Simulation summary

- a Si dangling bond (backed by three C) near the interface of SiO2 on the polar faces of 4H-SiC, 0.8 Å into the 4H-SiC from interface 1, the Si face, (0001), of 4H-SiC against SiO2, total charge 0, reaction: Si• + NH3 → Si-NH2 + H: RPBE + transition-state theory with a kT/h prefactor (remark: one path at one site in one model; an end point may not be fully relaxed; more than one step, with one saddle converged; not checked against measurements) log10(k<sub>rev</sub>/s⁻¹) with zero-point energy correction at 125 °C 9.2, log10(k<sub>rev</sub>/s⁻¹) with zero-point energy correction at 400 °C 10.9